{"formula": "two-step (AB) thermal ALD of W on single-crystal W(110), A = WF6, B = CH3OH", "case": "doses: 10 Pa for 2 s then 100 Pa for 10 s, with 5 s purges", "xc": "a mean-field microkinetic model on RPBE//rev-vdW-DF2 (worse than guessing on published processes)", "remark": "this model missed its lab check; saturation is unsure, as dense layers rebuild the surface; no growth of W, with solid C favoured; that may be false, as this functional puts deposition too far uphill", "net W growth per cycle (200 °C) [atoms/nm²]": 0.00, "net W growth per cycle (300 °C) [atoms/nm²]": -0.015}